Ra2SrWO6 [C2/m, No. 12]
functional: PBEsol
ΔE_f: -2.77 eV/atom

In3WTe2 [I4/mmm]
functional: r2SCAN
ΔE_f: 0.42 eV/atom